First-principles data

SbAs3Se6 [No. 11], neutral As vacancy defect (v(As)), As-rich | r2SCAN+rVV10 | energy of formation: 1.3 eV